## trigonal Hf3ZrSb2As2 [P3m1, no. 156], neutral antimony antisite on the arsenic site (next to 6 Hf), supercell of 32 atoms
r²SCAN results
mean radial shift ⟨Δr⟩ of the defect's first neighbours (negative if inward): 0.149 Å
displacement d_max of the most displaced host atom: 0.154 Å